- Sr-site-substituted SrTiO3 in the perovskite structure (4 Ba per 8 f.u.), one quasi-random cell, (001) film at -3% biaxial strain, space group P42mc: PBEsol (remark: not checked against measurements; for one orientation of the dopants) calculated band gap 1.94 eV
- Fe3Al2Si4 in Cmcm, r2SCAN structure, axes a < c < b: LAK ballistic conductance per area (across the (111) plane) 0.484 ×10¹⁵ S/m²
- acid hydrolysis of the Si–C bond in Si(OH)3-CH2SiH3 (a cluster model of SiC or SiCO) by H3O⁺ in aqueous solution, no further explicit waters, etchant at 1 mol/L, direct path with no adduct: r2SCAN-D4/SMD//B3LYP-D4 (remark: this method missed its lab check; with so few waters the separated reactants lie too high, so the etchant seems too reactive) Gibbs energy of the reactant complex relative to the separated reactants (25 °C) -10.2 kJ/mol, Gibbs energy of the first transition state relative to the separated reactants (H transfer, 25 °C) 103.4 kJ/mol, Gibbs energy of the intermediate relative to the separated reactants (with the bond whole, 25 °C) 71.6 kJ/mol, Gibbs energy of the second transition state relative to the separated reactants (Si-O forms and Si-C breaks, 25 °C) 84.4 kJ/mol, Gibbs energy of the product complex relative to the separated reactants (25 °C) -33.7 kJ/mol
- ferroelectric orthorhombic hafnium(IV) oxide, Gd_Hf, with the pure elements as reservoirs: r2SCAN with HSE06 band edges (remark: the guest's 4f shell is frozen; not checked against measurements) formation energy with Fermi level in mid gap 0.94 eV, most stable charge with Fermi level in mid gap -1 e
- single zinc adatom on suspended monolayer TiS2 (1T polytype) without defects: r2SCAN+rVV10 (remark: this method missed its lab check) binding energy (at its deepest site, against the free atom, positive if bound) 1.14 eV, energy relative to the free atom (at the transition state for passing through) 1.13 eV, energy relative to bulk Zn (at its deepest site) 0.55 eV, energy relative to bulk Zn (at the transition state for passing through) 2.81 eV
- SiC in F-43m, in shear on (111) along [11-2], other stresses relaxed: r²SCAN strain energy (at 21% shear strain) 188.6 meV/atom, strain energy (at 24.5% shear strain) 247.0 meV/atom, strain energy (at 28% shear strain) 310.3 meV/atom, strain energy (at 31.5% shear strain) 377.4 meV/atom, strain energy (at 35% shear strain) 447.6 meV/atom, strain energy (at 38.5% shear strain) 520.2 meV/atom
- NH2 dissociation to NH + H on Ru(0001) with 9.8 preadsorbed NH per nm², 1.02 nm² cell: rev-vdW-DF2 (remark: the barrier may be too high, as the path starts above the reactants' lowest state) N-H distance in the transition state (breaking bond) 1.40 Å, magnitude of the transition state's imaginary frequency (rigid slab) 1102 cm-1, net Bader charge on the adsorbate in the transition state -0.53 e, zero-point correction to the forward barrier -0.17 eV
- aqueous-phase scission of the silicon–oxygen bond in Si(OH)2F-OSiH3 (a molecular model for SiO2) by H2SO4, 3 further explicit waters, etchant at 1 mol/L, its parts already together, associative path: ωB97M-V/SMD//B3LYP-D4 (remark: this method missed its lab check) Gibbs energy of the reactant complex relative to the separated reactants (25 °C) 23.9 kJ/mol, Gibbs energy of the first transition state relative to the separated reactants (Si-O forms, 25 °C) 41.9 kJ/mol, Gibbs energy of the first intermediate relative to the separated reactants (adduct, 25 °C) 39.4 kJ/mol, Gibbs energy of the second transition state relative to the separated reactants (H transfer, 25 °C) 71.1 kJ/mol, Gibbs energy of the second intermediate relative to the separated reactants (adduct, 25 °C) 66.9 kJ/mol, Gibbs energy of the third transition state relative to the separated reactants (Si-O breaks, 25 °C) 68.4 kJ/mol
- amorphous indium gallium zinc oxide with an atomic ratio of In:Ga:Zn = 1:2:1, O atom (bonded to 2 Ga and 1 Zn at 1.79 to 1.96 Å), defect-free, quenched sample 4: r²SCAN (remark: such values missed their lab check; a learned potential made the glass) quadrupole coupling C_Q of ¹⁷O 4.74 MHz, field-gradient asymmetry η 0.68
- gas-phase dissociative electron attachment e⁻ + WCp2H → WCpH⁻ + Cp: B2GP-PLYP-D3(BJ)//ωB97X-D3(BJ) (remark: not checked against measurements) thermochemical threshold energy at 0 K 4.73 eV
- bare Mo(110) slab, reaction [C2H5O]* + Hf(NMe2)4 → NMe2* + [C2H5O]Hf(NMe2)3 (Hf(NMe2)4 = tetrakis(dimethylamido)hafnium) at a full inhibitor layer of ethanol (bound by EtOH → C2H5O* + ½ H2; 5.9 per nm²), 1.54 nm² cell: r2SCAN+rVV10 (remark: an unconfirmed saddle) reacting Hf-O distance at the transition state 2.77 Å, reacting Hf-N distance at the transition state 2.28 Å, reacting N-Mo distance at the transition state 2.42 Å
- pristine am-Al2O3 surface, C atom (in CH3; bonded to 3 H, and to Al of the surface) of reacted AlMe3 (split into C2H6Al (on Al and O) and CH3 (on Al)), coverage 0.90 per nm²: r2SCAN ΔSCF on r2SCAN+rVV10 geometries (remark: not checked against measurements; one small patch, and a learned potential made the glass; other products may be lower) core-level C 1s binding-energy shift (relative to C bonded to 3 H and Al in gaseous AlMe3) -0.67 eV, initial-state part of the C 1s shift (relative to C bonded to 3 H and Al in gaseous AlMe3) 0.38 eV, final-state (screening) part of the C 1s shift (relative to C bonded to 3 H and Al in gaseous AlMe3) -1.05 eV